formula & symmetry & case & method & remark & result \\
\hline
Y2Ni2Te & P-6m2 & - & r²SCAN & - & formation enthalpy -0.87 eV per atom \\
MgZrSc5Sn & Amm2 & - & LDA & - & density of states N(E) averaged over approximately EF ± 0.4 eV 1.328 states/eV per atom; ΔH_mix relative to MgZr6Sn (P-6m2) and MgSc6Sn (P-6m2) 12.84 meV/atom \\
V5Mn6Ga & C2/m & Cr_V (site 2 of 3), 1 in 10 & r²SCAN+rVV10 & doubtful & density of states N(E) averaged over approximately EF ± 0.4 eV 0.564 states/eV per atom; spin polarisation of the electronic states near the Fermi level 7.64 %; M_tot per cell 16.3 Bohr magnetons; maximum local spin moment 3.139 Bohr magnetons \\
Ba2RuIrGa6 & Fm-3m & Ni_Ru, 1 in 4 & r²SCAN & - & cell length a 9.645 angstrom; mean dopant-site bond length (CN = 6) 2.329 angstrom; volume change per atom -0.947 % \\
LaRh6Sn4 & P-6m2 & In_Sn (6-fold site), 12.5% In & HSE & - & density of states N(E) averaged over approximately EF ± 0.4 eV 0.340 states/eV per atom \\
Y2BiTe & R-3m & S_Te, 1 in 7 & r²SCAN & - & substitutional energy -0.93 eV \\
ordered Mg0.2Cd0.8Se0.2Te0.8(0 1 0) surface & Cm & 9.1 Å film & HSE & - & E_vac − E_VBM 6.00 eV \\
Ba2Pt3Ga & Pmm2 & neutral Ba_i, 24-atom cell & GGA-PBEsol & - & density of states N(E) averaged over approximately EF ± 0.4 eV 0.456 states/eV per atom \\
MgCdZnTe3 & Imm2 & - & GGA-PBEsol & - & average electron effective mass 0.10 m_0 \\
PdAg3 & P6_3/mmc & Zn_Ag, 1 in 18 & AM05 & - & density of states N(E) averaged over approximately EF ± 0.4 eV 0.263 states/eV per atom \\
Ag2CuAl(1 1 0) surface & P4mm & 8.5 Å film & r²SCAN & - & calculated band gap Eg 0.00 eV \\
Nb2IrCo3(10-10) surface & P6_3/mmc & 12.3 Å film & SG4 & - & density of states N(E) averaged over approximately EF ± 0.2 eV 1.288 states/eV per atom \\
Cu5Si & Cm & neutral Si_Cu (site 3 of 5), 36-atom cell, Cu-rich & LDA & doubtful: it includes the strain energy of another functional's geometry & formation enthalpy 0.25 eV \\
Cs2ThI6(0001) surface & P-3m1 & 13.7 Å film & HISS & - & E_vac − E_VBM 6.89 eV \\
thortveitite-type Sc2Ge2O7 & - & - & GGA-PBEsol & - & cell length a 6.514 angstrom; lattice parameter b 8.714 angstrom; c 4.929 angstrom \\
Ba2Au2Sn & Immm & - & GGA-PBEsol & - & density of states N(E) averaged over approximately EF ± 0.2 eV 0.337 states/eV per atom \\
In2Si2O7 & Fd-3m & Cu_Si, 1 in 8 & AM05 & - & M_tot per cell 1 Bohr magnetons; maximum local spin moment 0.411 Bohr magnetons \\
Sc2In2S(11-20) surface & R-3m & 7.0 Å film & LDA & - & vacuum work function 3.58 eV \\
Mg2CdHgSe4 & P3m1 & - & HSE & - & volume 27.8 Å³/atom \\
TcP3 & Pnma & (010) surface, 4.6 Å film & r²SCAN & - & electron affinity χ 4.31 eV \\
V5Ru3 & Cmmm & - & GGA-PBEsol & - & formation enthalpy -0.31 eV per atom \\
Y3Pt2Ni & P4/mmm & - & SG4 & - & density of states N(E) averaged over approximately EF ± 0.2 eV 0.571 states/eV per atom \\
Hg4S2SeTe & Pmm2 & Cl substituting for Se, 1 in 4 & r²SCAN & - & calculated highest occupied to lowest unoccupied eigenvalue gap 0.000 eV \\
LaAuAs & P3m1 & - & GGA-PBEsol & - & lowest ω_opt(Γ) (< 0 if imaginary) 34.61 cm⁻¹ \\
AsO2 & - & P_O (site 1 of 3) in a sheet, 1 in 16 & r²SCAN & - & cell length a 5.048 angstrom; lattice parameter b 7.773 angstrom; thickness t measured between outermost atomic centres 5.750 angstrom; mean dopant-site bond length (CN = 2) 2.350 angstrom; change in the in-plane area per atom 2.008 % \\
Au2Ag3(0 0 1) surface & C2/m & 13.6 Å film & GGA-PBEsol & - & vacuum work function 4.38 eV \\
Mg6SiCTe2 & Fm-3m & - & HSE06@PBE & - & calculated band gap Eg 1.33 eV \\
IrCo6Ni5 & Cmmm & neutral Ni-on-Co antisite (next to 4 Co, 2 Ir and 6 Ni), 36-atom cell, from the pure elements & N12 & doubtful: it includes the strain energy of another functional's geometry & formation enthalpy -0.03 eV \\
Mg4CdHgZn2Se8 & Pm & - & GGA-PBEsol & - & formation enthalpy -0.85 eV per atom \\
CsVI3(10-10) surface & P6_3/mmc & 13.8 Å film & mBEEF & not the ground state & calculated band gap Eg 1.86 eV \\
γ-Ti3O5 & - & Li_Ti (site 2 of 2), 1 in 12 & LDA & doubtful: it includes the strain energy of another functional's geometry & substitutional energy 0.39 eV \\
In5Al2PAs6 & I-4m2 & neutral In_As (site 1 of 3), 28-atom cell & r²SCAN & - & calculated highest occupied to lowest unoccupied eigenvalue gap 0.000 eV \\